DFT results

PET-MAD-S 1.6 (machine-learned potential) gives Hf6GeAs2 (P3) a bulk modulus B of 131 GPa.
PET-OMat-S (machine-learned potential) gives ordered CrCu2Al2.5In1.5 (C2) a bulk modulus B of 85 GPa.
PET-OMat-S (machine-learned potential) gives Sr2Fe2BiPN (Cm) a bulk modulus B of 39 GPa.
SevenNet-0 (machine-learned potential) predicts that Ti5Pb3 (P63/mcm) has a bulk modulus B of 77 GPa.
PET-OMat-S (machine-learned potential) gives Fe5Al3 (Cmmm) a bulk modulus B of 138 GPa.
PBEsol gives Al3Sb2Se (Immm) (on the lattice of Sc3Sb2Se) a bulk modulus B of 57 GPa.
PET-OMAD-S (machine-learned potential) predicts that Sr4GeSeCl2 (P2/m) has a bulk modulus B of 26 GPa.
r2SCAN gives KZnCl3 (Pm-3m) a bulk modulus B of 42 GPa.
When KTaO3 (Pm-3m) is measured, the bulk modulus is 230 GPa. HSE06 gives KTaO3 (R-3) a bulk modulus B of 81 GPa.
SevenNet-l3i5 (machine-learned potential) predicts that Cu6SbSn (P-6m2) has a bulk modulus B of 103 GPa.
SevenNet-0+D3(BJ) (machine-learned potential) predicts that Ag2MnSeO6 (R3) has a bulk modulus B of 98 GPa.
MACE-MPA-0 (machine-learned potential) predicts that ZrRu5Si4 (P4/mmm) has a bulk modulus B of 256 GPa.
PET-OMat-S (machine-learned potential) predicts that MnSnPAs (I212121) (remark: not the ground state; doubtful: it relaxed to a cell whose proportions differ from the given one's by over 8%) has a bulk modulus B of 57 GPa.
Experiment gives V3Si (Pm-3n) a bulk modulus of 176.37 GPa (298 K, adiabatic). PBEsol predicts that A15 V3Si (Pm-3n) has a bulk modulus B of 206 GPa.
SevenNet-l3i5 (machine-learned potential) predicts that AgTlO2 (R-3m) has a bulk modulus B of 93 GPa.
MACE-MPA-0 (machine-learned potential) predicts that MgLi2TiS4 (I-42m) has a bulk modulus B of 36 GPa.